First-principles data

The band of the Hf-O stretch of OH bonded to Hf (mixed with the bend of OH bonded to Hf; the 2nd highest in wavenumber of 3 such; one mode per cell) at the reacting site before the step Hf-O-H* + InMe3 → Hf-O-InMe2* + CH4 (earlier: HfCl4 binds at O-H and loses Cl as HCl, then H2O replaces the grafted group's Cl with OH, releasing HCl (three times)) on α-cristobalite SiO2(101) slab bearing 4.9 single silanols (≡Si-OH) per square nanometer of surface (1.6 nm² cell) was studied in r2SCAN+rVV10 (remark: not checked against measurements; less sure, as it couples to atoms that were held), where its infrared intensity (per cell, field normal to the surface) equals 1.0 km/mol. The band of the symmetric Si-C stretch of CH3 bonded to Si (one mode per cell) at the reacting site after the step SiMe3(NMe2) → SiMe3* + NMe2* on bare buckled-dimer Si(100)-p(2×2) surface (1.2 nm² cell) was studied in r2SCAN+rVV10 (remark: not checked against measurements; the product may have lower forms), where its infrared intensity (per cell, field normal to the surface) equals 3.1 km/mol. The band of the Ga-O stretch of OH bonded to Ga (the lower in wavenumber of 2 such; one mode per cell) at the reacting site before the step O-H* + TiCl4 → O-TiCl3* + HCl on amorphous InGaZnO4 with 6.9 OH per nm² (1.2 nm² cell) was studied in r2SCAN+rVV10 (remark: not checked against measurements; one small patch, and a learned potential made the glass), where its infrared intensity (per cell, field normal to the surface) equals 27 km/mol.